Calculations on Zr on W's site beside O on Se's site in free-standing monolayer 2H-WSe2 with r²SCAN+rVV10 (remark: a lower bound, as the guest's own compounds aren't counted; not checked against measurements) yield a formation energy when neutral (W-rich, with Zr from hcp Zr and O from O2 gas) of -4.24 eV and a formation energy when neutral (Se-rich, with Zr from hcp Zr and O from O2 gas) of -5.05 eV. With r²SCAN+rVV10, we obtain for a vacancy of W in free-standing monolayer WS2 (2H) under 2% biaxial compression (remark: not checked against measurements) a formation energy when neutral (from bcc W) of 6.94 eV, a formation energy when neutral (W-rich) of 6.94 eV and a formation energy when neutral (S-rich) of 4.43 eV.